* Fe2BO4 in Pnma: r2SCAN maximum atomic magnetic moment μ_max 3.67 μB, volume magnetization μ_0M 0.00 T, spin polarization ratio at the Fermi energy (absolute value) 0.0 %, energy of the lowest non-ferromagnetic order relative to the ferromagnetic state -83 meV per magnetic atom
* Fe3Ir3Ga2 in P4/nmm: r2SCAN maximum atomic magnetic moment μ_max 3.41 μB, volume magnetization μ_0M 1.09 T, spin polarization ratio at the Fermi energy (absolute value) 10 %, energy of the lowest non-ferromagnetic order relative to the ferromagnetic state 31 meV per magnetic atom
* CaEu3Ni4 in Pmm2: r2SCAN maximum atomic magnetic moment μ_max 6.80 μB, volume magnetization μ_0M 1.36 T, spin polarization ratio at the Fermi energy (absolute value) 71 %
* Na3Ni3MnO8 in C2/m: r2SCAN+U (remark: the magnetic order is undecided) maximum atomic magnetic moment μ_max 2.61 μB, volume magnetization μ_0M 0.30 T, energy of the lowest non-ferromagnetic order relative to the ferromagnetic state -18 meV per magnetic atom
* Na23Tb3Mn10O36 in P1: r2SCAN+U (remark: 4f moments left out; the magnetic order is undecided) maximum atomic magnetic moment μ_max 2.71 μB, energy of the lowest non-ferromagnetic order relative to the ferromagnetic state -5 meV per magnetic atom
* LiVF3 in Cmc2_1: r2SCAN+U maximum atomic magnetic moment μ_max 2.25 μB, volume magnetization μ_0M 0.00 T, energy of the lowest non-ferromagnetic order relative to the ferromagnetic state -15 meV per magnetic atom
* Cr2SiO4 in Fddd: r2SCAN+U+rVV10 maximum atomic magnetic moment μ_max 2.98 μB, volume magnetization μ_0M 0.00 T, energy of the lowest non-ferromagnetic order relative to the ferromagnetic state -154 meV per magnetic atom
* Cs2MgMn2Te4 in P4_2/nnm: r2SCAN maximum atomic magnetic moment μ_max 4.35 μB, volume magnetization μ_0M 0.00 T, energy of the lowest non-ferromagnetic order relative to the ferromagnetic state -70 meV per magnetic atom
* MnRhGe in Ima2: r2SCAN maximum atomic magnetic moment μ_max 3.93 μB, spin polarization ratio at the Fermi energy (absolute value) 36 %
* Na2WBr6 in R-3: r2SCAN+rVV10 maximum atomic magnetic moment μ_max 1.33 μB, volume magnetization μ_0M 0.09 T, energy of the lowest non-ferromagnetic order relative to the ferromagnetic state 2 meV per magnetic atom
* K3CoO2 in P4_2/mnm: r2SCAN+U maximum atomic magnetic moment μ_max 1.73 μB, volume magnetization μ_0M 0.00 T, energy of the lowest non-ferromagnetic order relative to the ferromagnetic state -0.6 meV per magnetic atom
* YFeCo4 in Cmmm: r2SCAN maximum atomic magnetic moment μ_max 2.87 μB, volume magnetization μ_0M 1.24 T, spin polarization ratio at the Fermi energy (absolute value) 67 %, energy of the lowest non-ferromagnetic order relative to the ferromagnetic state 163 meV per magnetic atom